DFT results

The (100) surface of Na2O4PTl (I-42m) (thickness t = 8.4 Å) was studied in HSE, where its CBM depth below vacuum equals 3.23 eV. Within r2SCAN+rVV10, a Re dopant on a Mn site in Co8Mn3Si5 (Pm-3m) (1/6 substitution) (remark: doubtful: it includes the strain energy of another functional's geometry) is found to have a ΔE_sub of 1.92 eV. Within HSE, a Sn dopant on an Al site in AgAlCdTe3 (Cm) (1/6 substitution) is found to have a computed widest gap in the density of states around EF of 0.571 eV. The (110) surface of Bi2Ca3Pd4 (C2/m) (thickness t = 8.4 Å) was studied in HSEsol+SOC (remark: doubtful: it includes the strain energy of another functional's geometry), where its surface energy γ equals 0.92 J m-2. MnAgIn2Se2S2 (Fmm2) was studied in HSE, where its total magnetic moment per atom equals 0.58 μB/atom. A Sn dopant on a Ge site (site 5 of 5) in Ge13Si (R3) (1/52 substitution) was studied in DD-r2SCANH, where its computed widest gap in the density of states around EF equals 0.720 eV and its computed occupied-unoccupied gap equals 0.720 eV. Within GGA-PBEsol, Ag3In3Mg (R-3) is found to have a minimum optical phonon frequency ω_min at the Γ point (imaginary modes negative) of 41.39 cm⁻¹. A Cd dopant on an Al site (site 2 of 2) in D022 Al3Nb (I4/mmm) (1/27 substitution) was studied in r²SCAN, where its a-axis lattice constant equals 3.839 angstrom, its c equals 8.641 angstrom, its mean dopant–neighbour distance over the 12 closest atoms equals 2.858 angstrom and its lattice volume change on a per-atom basis equals 0.992 %.